Within rev-vdW-DF2, the (100) surface of D022 NbAl3 (I4/mmm) (7.6 Å film) (remark: doubtful: it includes the strain energy of another functional's geometry) is found to have a surface formation energy of 2.2 J/m^2.
A two-dimensional crystal of germanium monoxide (Imm2, #44) (1 layer) was studied in r2SCAN+rVV10, where its electron affinity (EA) equals 2.9 eV.
Ba3Ti2O6(101) surface (I4/mmm, #139) (3.9 Å film) was studied in HSEsol, where its electronic density of states near the Fermi level (within about 0.2 eV) equals 0.574 states/eV per atom.
Within vdW-DF2, Te replacing Sb (Te_Sb) in In4N2PSb (Amm2, #38) (1 in 4) is found to have an electronic density of states near the Fermi level (within about 0.4 eV) of 0.187 states/eV per atom.
SnGe3(110) surface (Pmm2, #25) (7.1 Å film, hydrogen-capped) was studied in HSE06 (remark: doubtful: it includes the strain energy of another functional's geometry), where its γ (relative to bulk and molecular H2) equals 0.417 J/m^2.
Ta replacing Hf (Ta_Hf) in hafnium pentatelluride (Cmcm, #63) (1 in 6) was studied in HSE06 (remark: doubtful: it includes the strain energy of another functional's geometry), where its substitution energy E_sub equals 2.1 eV.
Pd3Au8(001) surface (C2/m, #12) (9.9 Å film) was studied in HISS, where its electronic density of states near the Fermi level (within about 0.2 eV) equals 0.222 states/eV per atom.
Fe replacing Cr (Fe_Cr) in CrRu2Sn (R-3m, #166) (1 in 8) was studied in PBEsol (remark: doubtful: the average over energy may be far from the value at the Fermi level itself, and can even change the other way), where its electronic density of states near the Fermi level (within about 0.4 eV) equals 0.588 states/eV per atom.
WIr2Co (Ama2, #40) was studied in r2SCAN, where its magnetic moment equals 0.3 Bohr magnetons per atom.
Zr replacing Hf (Zr_Hf) in Mg3Hf2 (R-3m, #166) (1 in 14) was studied in r2SCAN+SOC, where its electronic density of states near the Fermi level (within about 0.4 eV) equals 0.593 states/eV per atom.
double perovskite La2MnNiO6 (P2_1/c, #14) was studied in PBEsol, where its largest local magnetic moment (spin contribution) equals 2.642 μB. Measurements on La2MnNiO6 (double perovskite) find an ordered moment of 3 μB (ceramic, for Mn, neutron diffraction).
CdZn4S2Te3(010) surface (Cm, #8) (4.2 Å film) was studied in HSE06, where its valence band maximum below the vacuum level equals 6.2 eV.
TaNi6Cu5(001) surface (P2/m, #10) (6.1 Å film) was studied in PBEsol, where its vacuum work function equals 4.9 eV.
Within HSE06, KLiSO4 (P63) is found to have a calculated largest spacing between adjacent energy levels near the Fermi level of 7.274 eV and a calculated energy of the lowest unoccupied state relative to the highest occupied state of 7.274 eV.
HfNb2Ga2(100) surface (P4/mbm, #127) (17.5 Å film) was studied in HISS, where its calculated band gap equals 0.0 eV.
A (110)-oriented slab of Ir2Co2NiAl5 (about 8 Å thick ({101} on the underlying tetragonal axes)) was studied in LDA, where its electronic density of states near the Fermi level (within about 0.2 eV) equals 0.605 states/eV per atom.
Within r2SCAN, Cu2CdSiTe3S (Pc, #7) is found to have a mh* (harmonic average over directions) of 0.342 m_0 and a formation energy referenced to the Pmn21 phases of Cu2CdSiS4 and Cu2CdSiTe4 of 27.03 meV per atom.
Au10ZnAgSb2 (I4/mmm, #139) was studied in OFR2 (remark: doubtful: it includes the strain energy of another functional's geometry), where its heat of formation equals 0.0 eV per atom.
Within PBEsol, CoCuSn2(11-20) surface (P-6m2, #187) (6.0 Å film) is found to have an electronic density of states near the Fermi level (within about 0.2 eV) of 0.823 states/eV per atom, a spin polarization P close to the Fermi level of -28.85 % and a largest local magnetic moment (spin contribution) of 0.848 μB.
Ge replacing Si (Ge_Si) in TiPdSi (Pnma, #62) (1 in 8) was studied in mBEEF (remark: doubtful: it includes the strain energy of another functional's geometry), where its substitution energy E_sub equals 0.2 eV.
L11 AuCu was studied in r2SCAN, where its a-axis lattice constant equals 2.842 Å and its lattice parameter c equals 12.71 Å.
CoAg3Al3(11-20) surface (R3m, #160) (4.3 Å film) was studied in PBEsol (remark: doubtful: the cells may differ in a second way, such as a distortion that only some of them made, so their differences needn't come from the stated change), where its electronic density of states near the Fermi level (within about 0.2 eV) equals 0.600 states/eV per atom and its spin polarization P close to the Fermi level equals -15.48 %.
Sc6Ga2O (Fm-3m) was studied in r2SCAN, where its K0 equals 86 GPa.
Within PBEsol, the (10-10) surface of Sc3GaO (P63/mmc) (5.3 Å film) is found to have a vacuum work function of 4.0 eV.
The (010) surface of Sc2Se3 (P21/m) (13.3 Å film) was studied in PET-OMAD-S (machine-learned potential), where its surface formation energy equals 0.8 J/m^2.
Within LDA, a two-dimensional crystal of manganese disulfide (remark: doubtful: the moment doesn't fit the electron count, so bands are partly filled on this k-mesh) is found to have a largest local magnetic moment (spin contribution) of 2.428 μB.
Within SevenNet-l3i5 (machine-learned potential), PdPtGe(11-20) surface (P3m1, #156) (8.1 Å film) is found to have a surface formation energy of 1.0 J/m^2.
cubic double perovskite Sr2AlSbO6 was studied in PBEsol, where its a-axis lattice constant equals 7.775 Å.
Within HSE12, Sc2AuAg3 (P4mm, #99) is found to have an electronic density of states near the Fermi level (within about 0.4 eV) of 0.283 states/eV per atom.
A neutral As interstitial in InAl5As6 (C2) (48-atom cell) was studied in r2SCAN (remark: doubtful), where its calculated largest spacing between adjacent energy levels near the Fermi level equals 0.786 eV.
Within rMS-RPBEl, a neutral Nb vacancy in Nb2BGe (P63/mmc) (32-atom cell, from the pure elements) (remark: doubtful: it includes the strain energy of another functional's geometry) is found to have a defect formation energy of 4.8 eV.
CoSn2 (I4/mcm) was studied in rSCAN, where its electronic density of states near the Fermi level (within about 0.4 eV) equals 0.510 states/eV per atom.